DFT-r2SCAN run on interstitial C near the interface of SiO2 with the ±c faces of 4H-SiC, 2.1 Å into the amorphous SiO2 from interface 1, the Si face, (0001), of 4H-SiC against SiO2, bonded to 1 O at charge +2, bonded to 1 H + 1 O + 1 Si at charge -1, Fermi level at the VBM of 4H-SiC, against graphite (remark: one site in one model; the defect moves or rebonds away from this site; not checked against measurements) finished: formation energy (charge 0) = 2.78 eV, formation energy (charge -1) = 5.87 eV
HSE06 + transition-state theory with a kT/h prefactor run on a-HfO2/a-InGa3Zn2O8 interface with a nearby oxygen vacancy, 1.7 Å into the amorphous InGa3Zn2O8 from interface 2, total charge +1, reaction: H in the O vacancy → the vacancy + H on a nearby anion (remark: one path at one site in one model; more than one step, with one saddle converged; not checked against measurements) finished: log10 of the zero-point-corrected forward rate per second (at 125 °C) = -1.7, log10 of the zero-point-corrected forward rate per second (at 400 °C) = 4.5, log10 of the zero-point-corrected reverse rate per second (at 125 °C) = -4.5, log10 of the zero-point-corrected reverse rate per second (at 400 °C) = 2.8
PBEsol ΔSCF on r²SCAN+rVV10 geometries run on O(2×2)/Ru(0001) surface with hcp-site O at 1/4 ML coverage, surface O atom (bonded to 3 Ru, and to Hf of the adsorbate; 0.1 Å above the adsorbate-free surface's top heavy atom) beside intact adsorbed HfCp(NMe2)3, coverage 0.99 × 10¹⁴ cm⁻² (remark: its lab check passed, but had no case like this) finished: core-level O 1s binding energy (from the Fermi level, calibrated to one measured line) = 530.95 eV
HSE06//r²SCAN+rVV10 run on rearranged form of amorphous Si3N4 with F and NH, after replacing 1.7 N per nm² by 3 F each, reaction N(surface) + 3/2 F2(g) → 3 F(surface) + 1/2 N2(g), periodic surface cell, 1.16 nm² in area (remark: not checked against measurements; a rebuilt layer, which a real surface needn't reach; its edge-sharing tetrahedra may be unusually reactive; one patch of a glass that a learned potential made) finished: mean reaction energy (from zero up to this coverage) = -11.57 eV